Computed values

[r²SCAN] C40 TaSi₂ (space group P6₄22), (101̄0) face, outermost layer half a plane of Ta, subsurface 2 Si: direction-averaged surface stress (tensile positive) = 1.0 N/m
[r²SCAN] Sc4As3Te (space group P63/mmc), (0001) surface, ending in half a plane of Te over Sc: direction-averaged surface stress (tensile positive) = 0.3 N/m
[r²SCAN] tetragonal Pd2 Pr1 Si2 (space group I4/mmm), (001) face, outermost layer half a plane of Pr, subsurface Si: direction-averaged surface stress (tensile positive) = 1.0 N/m
[r2SCAN+rVV10] orthorhombic Ba1 Ga2 Se4 (space group Cccm), (011) face, outermost layer 2 Se, subsurface BaGa₂: direction-averaged surface stress (tensile positive) = 0.5 N/m
[r2SCAN+U] monoclinic Fe1 O6 Sr2 U1 (space group P2₁/c), (010) face, outermost layer O, subsurface O: direction-averaged surface stress (tensile positive) = -0.3 N/m
[r²SCAN] ZrNbC2 (space group R-3m), (10-11) surface, ending in half a plane of Zr over C: direction-averaged surface stress (tensile positive) = 0.6 N/m
[r²SCAN] orthorhombic Ge3 Si1 Ti2 (space group Pmma), (100) face, outermost layer Ge3 Si1 Ti2, subsurface Ge3 Si1 Ti2: direction-averaged surface stress (tensile positive) = 2.6 N/m
[r2SCAN+rVV10] monoclinic Br4 Ga1 In1 (space group P2/c), (010) face, outermost layer 2 Br, subsurface In: direction-averaged surface stress (tensile positive) = -0.1 N/m